First-principles data

| Crystal | Symmetry | System | Theory | Remark | Average outward movement of the atoms coordinating the defect site [Å] | Largest displacement of a host atom [Å] |
|---|---|---|---|---|---|---|
| RbMgBi | P4/nmm | neutral Mg vacancy, 24-atom cell | r²SCAN | - | -0.001 | 0.132 |
| CdZn$_5$SSe$_5$ | Cm, monoclinic | neutral Zn vacancy ($\mathrm{V_{Zn}}$) (site 5 of 5), 36-atom supercell | r²SCAN | - | -0.050 | 0.091 |
| manganese bismuth telluride (MnBi$_2$Te$_4$) | P-1, triclinic | neutral Bi vacancy ($\mathrm{V_{Bi}}$) (7-fold site), 28-atom supercell | r²SCAN | not the ground state | 0.016 | 0.370 |
| zirconium copper phosphide (Zr$_2$Cu$_2$P$_3$) | P-1, triclinic | neutral Cu vacancy ($\mathrm{V_{Cu}}$) (6-fold site), 28-atom supercell | r²SCAN | - | -0.049 | 0.101 |
| PdZn7 | Fm-3m | neutral Zn vacancy (next to 2 Pd and 10 Zn), 32-atom cell | r²SCAN | - | -0.044 | 0.065 |
| intermetallic HfIr$_6$Ga$_5$ | Immm, orthorhombic | neutral Ir antisite on the Ga site ($\mathrm{Ir_{Ga}}$) (next to 6 Ga and 8 Ir), 24-atom supercell | r²SCAN | - | 0.005 | 0.220 |
| rubidium potassium thallium iodide (Rb$_2$KTlI$_4$) | P2/m, monoclinic | neutral Tl vacancy ($\mathrm{V_{Tl}}$), 32-atom supercell | r²SCAN | - | 0.148 | 0.198 |
| zirconium aluminum nitride (Zr$_2$AlN) | R-3m, rhombohedral | neutral Al antisite on the Zr site ($\mathrm{Al_{Zr}}$), 52-atom supercell | r²SCAN | - | -0.095 | 0.128 |
| La2Rh4ZnGe3 | P-4m2 | neutral La vacancy, 30-atom cell | r²SCAN | - | -0.035 | 0.180 |
| zirconium copper sulfide (Zr$_2$CuS$_4$) | I4$_1$/amd, tetragonal | neutral Cu vacancy ($\mathrm{V_{Cu}}$), 28-atom supercell | r²SCAN | - | 0.019 | 0.040 |
| Ti6Ru7Al16 | Fm-3m | neutral Ti vacancy, 29-atom cell | r²SCAN | - | -0.137 | 0.422 |
| CdZn$_3$STe$_3$ | Pm, monoclinic | neutral Te vacancy ($\mathrm{V_{Te}}$) (site 6 of 6), 32-atom supercell | r²SCAN | - | -0.191 | 1.115 |
| CaMg4Rh | Pmma | neutral Ca-on-Rh antisite, 48-atom cell | r²SCAN | - | 0.296 | 0.609 |
| YAg5 | F-43m | neutral Ag-on-Y antisite, 24-atom cell | r²SCAN | - | -0.020 | 0.033 |
| intermetallic MnCo$_3$Ga$_2$ | P-3m1, trigonal | neutral Co vacancy ($\mathrm{V_{Co}}$) (next to 5 Ga and 3 Mn), 36-atom supercell | r²SCAN | - | -0.043 | 0.091 |
| Sc$_2$GeO$_5$ | C2/c, monoclinic | neutral O vacancy ($\mathrm{V_{O}}$) (site 7 of 8), 48-atom supercell | HSE06 | - | 0.040 | 0.044 |